Simulation summary

SrTa₂N₄ (space group Cmcm, no. 63)
functional: HSE06 under pressure (with r²SCAN's cells and pressures)
derivative of the minimum direct HSE06 bandgap with respect to ln V: 3.33 eV